compound & case & theory & remark & result \\
\hline
ZB AlN containing 16.7% boron and 16.7% lutetium (cation basis) & no applied stress, one SQS realization with cell contents Al32B8Lu8N48 & r2SCAN meta-GGA & the same calculation in HSE06 missed its lab check & calculated band gap (counting any defect levels) 2.34 eV \\
P21/c monoclinic phase of ZrO2 with Ge dopants on 3.12% of cation sites and Ce co-dopants on 3.12% & no applied stress, one SQS realization with cell contents Zr30GeCeO64 & r2SCAN+rVV10 & not checked against measurements & calculated band gap (counting any defect levels) 2.49 eV \\
a bilayer of PtSSe (Se-Pt-S from the bottom) on H-MoTe2 in AbA BaC stacking & sites lettered from the bottom, anions in capitals, strained to a common lattice & optB86b-vdW & not checked against measurements & calculated band gap 0.91 eV \\
wurtzite AlN with Zn on 25% of the cation sites and Mo on 8.33% of the cation sites & stress-free, one quasi-random Al32Zn12Mo4N48 cell, uniform polarization reversal through the layered hexagonal structure & r2SCAN+rVV10 & an electronic state is unsure; a structure has almost no gap, so the k-mesh may be too coarse; a structure wasn't relaxed in its final electronic state & calculated band gap (at the transition state) 0.00 eV \\
polar o-HfO2 with 6.25% of the cations replaced by Nd and 1.56% of the O sites left vacant as compensation & (111) film, εxx = εyy = -2%, single SQS cell (Hf30Nd2O63) & r2SCAN meta-GGA & not checked against measurements; 4f levels left out & calculated band gap (counting any defect levels) 4.23 eV \\
AbC/AbC-stacked ZrSSe over ZrSe2 (S, Zr and Se planes from the bottom up) & site letters run upward, cations lowercase and anions uppercase, layers constrained to equal in-plane lattice constants & rev-vdW-DF2 with spin-orbit coupling & not checked against measurements; rough, as the gap is nearly or fully closed & calculated band gap 0.12 eV \\
HfO2 (polar orthorhombic, No. 29) doped with Al and V on 3.12% and 3.12% of the cation sites respectively & zero stress, single Hf30AlVO64 SQS, lowest-energy unconstrained switching path found, 32 f.u. reversed & HSE06 on r2SCAN+rVV10 geometries & - & calculated band gap (at the transition state) 3.77 eV \\
Hf0.5Zr0.5O2:Cr (18.8 cat%) in the monoclinic P21/c phase with compensating V_O on 4.69% of sites & no applied stress, one SQS realization with cell contents Hf13Zr13Cr6O61 & HSE06 on r2SCAN+rVV10 geometries & not checked against measurements & calculated band gap (counting any defect levels) 3.60 eV \\